diamond cubic Si (Fd-3m), Mn on Si's site, charge -2, spin 5/2, about Td symmetry, nucleus: Si with 4 Si at 2.33 to 2.36 Å, 3.87 Å from the atom with the most spin, mean of 12 alike; HSE06 (remark: rough, as it's sensitive to the k-mesh; the isotropic part lacks core polarization); isotropic ²⁹Si hyperfine parameter A_iso: -4.16 MHz; b(²⁹Si) (A∥ = a + 2b): -0.39 MHz
4H-silicon carbide, W replacing Si, 4H polytype, charge -1, spin 3/2, on the hexagonal site of Si, about C3v symmetry, nucleus: Si with 4 C at 1.85 to 1.90 Å, 3.05 Å from the atom with the most spin, mean of 3 alike; r2SCAN on HSE06 geometries (remark: the isotropic part lacks core polarization); isotropic ²⁹Si hyperfine parameter A_iso: -24.9 MHz; b(²⁹Si) (A∥ = a + 2b): 0.68 MHz
beta-silicon nitride, vacancy on the N sublattice complexed with B replacing Si, charge -1, spin 1/2, on the N site with 3 Si at a mean 1.73 Å, about Cs symmetry, nucleus: Si with 3 N at 1.81 to 1.83 Å, with the most spin, mean of 2 alike; PBEsol on HSE06 geometries (remark: this charge is never the stable one; the isotropic part lacks core polarization); isotropic ²⁹Si hyperfine parameter A_iso: -874 MHz; b(²⁹Si) (A∥ = a + 2b): -24.1 MHz